Calculated properties

formula, space group, system, theory, remark, "ħ²ω_p² (Drude, E ∥ a) [eV²]", c-axis Drude plasma energy squared [eV²]
D023 zirconium trialuminide, "I4/mmm, #139", Al3Zr-type structure, GGA-PBEsol, not checked against measurements, 22.5, 11.7